At the HSE06 on r2SCAN+rVV10 geometries level, a free-standing HfO2 slab (parent phase: monoclinic P21/c, orientation: (-101), cation layers: 8) (after in-plane lattice relaxation, areas referred to the as-cut slab, bare surfaces) (remark: not checked against measurements; the k-mesh can miss a band edge) shows an average ionization potential of the two surfaces of 7.87 eV, an EA (average of both surfaces) of 2.10 eV and a theoretical band gap (counting any surface states) of 5.8 eV.